Calculated properties

r2SCAN+D4 predicts that GaAlBaO₄ in Cc has a formation enthalpy of -2.91 eV per atom. PET-OMAD-S (machine-learned potential) predicts that TiTaC₂ in Pmmn has a formation enthalpy of -0.88 eV per atom. HSE06 predicts that La3Cu in P4/mmm (remark: doubtful: it includes the strain energy of another functional's geometry) has a formation enthalpy of -0.05 eV per atom. rev-vdW-DF2 predicts that CuAgPt₂ in P4mm has a formation enthalpy of -0.02 eV per atom. OFR2 gives PdLi₂F₃Br in Amm2 a formation enthalpy of -1.79 eV per atom. r2SCAN+D3(BJ) predicts that AlB5P5As in Pm (remark: doubtful: it includes the strain energy of another functional's geometry) has a formation enthalpy of -0.28 eV per atom. PET-OMat-S (machine-learned potential) predicts that ordered Cd₀.₂₅Zn₀.₇₅Se in R3m has a formation enthalpy of -0.67 eV per atom. PBEsol predicts that Pt₂NaSe₃ in R-3m has a formation enthalpy of -0.55 eV per atom. r2SCAN+SOC predicts that RuTaN₂ in Pmm2 has a formation enthalpy of -0.40 eV per atom. PBEsol predicts that cubic CsO4Cl in F-43m has a formation enthalpy of -0.77 eV per atom. In the lab, CsO4Cl (H0_2, Pnma) shows a formation enthalpy of -434.4 kJ/mol, or -0.7504 eV/atom (298.15 K). MACE-MPA-0 (machine-learned potential) gives HfSc₂SrO₆ in R-3 a formation enthalpy of -3.56 eV per atom. r2SCAN+SOC predicts that In2Al4P3As3 in P3m1 (remark: doubtful: it includes the strain energy of another functional's geometry) has a formation enthalpy of -0.56 eV per atom. PET-OMAD-S (machine-learned potential) predicts that Mg₄SrGe₃ in P4/mmm has a formation enthalpy of -0.40 eV per atom. MACE-MPA-0 (machine-learned potential) predicts that GaBNP in Pmc2₁ has a formation enthalpy of -0.24 eV per atom. vdW-DF3-opt1 predicts that ordered Cs₁.₅Rb₀.₅Te in P-4m2 has a formation enthalpy of -1.07 eV per atom. r2SCAN gives ordered Zn₀.₂₅Hg₀.₇₅Se in R3m a formation enthalpy of -0.38 eV per atom.